crystal, symmetry, case, method, remark, "shortest Zr-C distance (among the unstrained crystal's neighbours, at the highest stress) [Å]", "longest Zr-C distance (among the unstrained crystal's neighbours, at the highest stress) [Å]"
zirconium monocarbide, Fm-3m, "under uniaxial tension along [100], all other stress components relaxed", r²SCAN, past the first instability in r2SCAN, 2.3, 2.83